Calculated properties

compound  system  functional  remark  Si-29 contact hyperfine constant [MHz]  ²⁹Si dipolar hyperfine coupling T (A∥ = a_iso + 2T) [MHz]
Si  pair made of S on a lattice site and Sb on a lattice site, charge 0, spin 1/2, about C3v symmetry, nucleus: Si with 4 Si at 2.35 to 2.37 Å, 3.75 Å from the atom with the most spin, mean of 6 alike  PBEsol on HSE06 geometries  the cell is far too small for this state; the isotropic part lacks core polarization  -13.0  -0.59
4H-SiC  pair made of an O-on-C substitution and a Sc-on-Si substitution, 4H polytype, charge 0, spin 1/2, on the hexagonal site of C and the quasi-cubic site of Si, about C1 symmetry, nucleus: Si with 4 C at 1.83 to 1.90 Å, 3.06 Å from the atom with the most spin  DD-PBE0 on HSE06 geometries  the isotropic part lacks core polarization  -21.1  -0.77